InGa4AlAs6 [Pmm2, no. 25] / HSEsol / strong-absorption onset (α = 10 μm⁻¹): 2.398 eV / reflectivity R(λ = 589 nm): 33.80 % / refractive index at a wavelength of 589 nm: 3.750 / extinction coefficient k at 589 nm: 0.308 / refractive index at a wavelength of 193 nm: 1.801 / extinction coefficient k at 193 nm: 2.781